Calculated properties

r²SCAN gives rhombohedral ordered In2Si0.5Ge1.5O7 (R-3m, #166) a static εr of 21.6.

r²SCAN gives monoclinic ordered In0.2Ga0.4Al0.4Sb (Cm, #8) (remark: doubtful) an average electronic part of the relative permittivity of 12.99 and a n∞ (orientational average) of 3.604.